r²SCAN+D3(BJ) gives rhombohedral C12H12CrO6 [R3, No. 146] (P = 1 GPa) a calculated band gap of 3.57 eV.